DFT results

Calculations on Ge<sub>Sn</sub> in tetragonal rutile SnO<sub>2</sub> (electrically neutral) with DFT-HSE06 yield a Ge–O distance to the 4 nearest O neighbors of 1.94 Å, a Ge–O stretching force constant for the 4 nearest O neighbors of 4.1 eV/Å², a Ge–O distance (5th to 6th nearest O atoms) of 1.95 Å and a Ge–O stretching force constant for the 5th to 6th nearest O atoms of 2.9 eV/Å².

Calculations on Ge on Al's site in α-Al2O3 (R-3c) (charge -1) with DFT-PBEsol yield a Ge–O distance to the 3 nearest O neighbors of 2.07 Å, a Ge–O stretching force constant for the 3 nearest O neighbors of 4.7 eV/Å², a Ge–O distance (4th to 6th nearest O atoms) of 2.29 Å and a Ge–O stretching force constant for the 4th to 6th nearest O atoms of 1.2 eV/Å².

Calculations on Ge on Zn's site in ZnInGaO4 (R3m) (ordered model, charge +2) with DFT-HSE06 (remark: its small supercell probably lowers the symmetry) yield a Ge–O distance to the 3 nearest O neighbors of 1.80 Å, a Ge–O stretching force constant for the 3 nearest O neighbors of 17.3 eV/Å², a 4th shortest Ge–O interatomic distance of 1.81 Å, a bond-stretching force constant k between Ge and its 4th closest O atom of 14.7 eV/Å², a 5th shortest Ge–O interatomic distance of 2.48 Å and a bond-stretching force constant k between Ge and its 5th closest O atom of -2.9 eV/Å².